{"formula": "CaSb₂Zn₂", "sg": "P3̄m1", "case": "(0001)-oriented surface", "xc": "DFT (r2SCAN)", "surface energy [J m⁻²]": 0.33}